Computed values

An O atom (bonded to 1 In and 2 Ga; 2.99 Å from the defect) at an O vacancy (charge +2; the missing O was bonded to 2 Ga; nearest metals Ga at 2.7 Å, Ga at 2.7 Å, Ga at 2.9 Å, Ga at 2.9 Å and Ga at 3.4 Å) in In-Ga-O in the amorphous phase (In:Ga at. ratio 1:5) was studied in r2SCAN meta-GGA (remark: not checked against measurements; a learned potential made the glass; includes a lasting rearrangement of the glass; without the cell's charged background, about 0.2 eV higher per unit of positive charge; with the core hole its sign may differ), where its O 1s binding energy shift without final-state effects, relative to the O average in the defect-free film equals -0.15 eV and its defect-induced initial-state shift in the O 1s binding energy of the same atom equals -0.10 eV.

An O atom (bonded to 2 Ga and 1 Zn; 3.80 Å from the defect) at interstitial H (charge -1; as a hydroxyl; nearest metals Zn at 2.4 Å, Zn at 2.6 Å, Zn at 2.6 Å, Zn at 2.6 Å and Zn at 2.7 Å) in amorphous Ga-Zn oxide (Ga:Zn = 1:2) was studied in r2SCAN meta-GGA (remark: not checked against measurements; a learned potential made the glass; metals trap two of the electrons, and in HSE06 such forms are almost never as stable as charge +1; includes a lasting rearrangement of the glass; without the cell's charged background, about 0.2 eV higher per unit of positive charge; with the core hole its sign may differ), where its O 1s binding energy shift without final-state effects, relative to the O average in the defect-free film equals -0.20 eV and its defect-induced initial-state shift in the O 1s binding energy of the same atom equals 0.12 eV.

Within r2SCAN meta-GGA, an O atom (bonded to 1 Ga and 2 Zn; 3.14 Å from the defect) at an O vacancy holding one H (charge +1; as H on metal; the missing O was bonded to 1 Ga and 3 Zn; nearest metals Zn at 1.6 Å, Ga at 2.3 Å, Zn at 2.5 Å, Ga at 3.0 Å and Zn at 3.2 Å) in non-crystalline In–Ga–Zn oxide with [In]:[Ga]:[Zn] = 1:3:6 (remark: not checked against measurements; a learned potential made the glass; without the cell's charged background, about 0.2 eV higher per unit of positive charge; with the core hole its sign may differ) is found to have an O 1s binding energy shift without final-state effects, relative to the O average in the defect-free film of -0.09 eV and a defect-induced initial-state shift in the O 1s binding energy of the same atom of -0.14 eV.

Within r2SCAN meta-GGA, an O atom (bonded to 1 In, 1 Ga and 1 Zn; 3.98 Å from the defect) at an O vacancy holding one H (charge -1; as H on metal; the missing O was bonded to 2 In, 1 Ga and 1 Zn; nearest metals Zn at 1.8 Å, Ga at 2.0 Å, In at 2.2 Å, In at 2.6 Å and In at 3.3 Å) in non-crystalline In–Ga–Zn oxide with [In]:[Ga]:[Zn] = 3:2:1 (remark: not checked against measurements; a learned potential made the glass; it may ionize in a larger cell; metals trap two of the electrons, and in HSE06 such forms are almost never as stable as charge +1; includes a lasting rearrangement of the glass; without the cell's charged background, about 0.2 eV higher per unit of positive charge; with the core hole its sign may differ) is found to have an O 1s binding energy shift without final-state effects, relative to the O average in the defect-free film of -0.10 eV and a defect-induced initial-state shift in the O 1s binding energy of the same atom of 0.08 eV.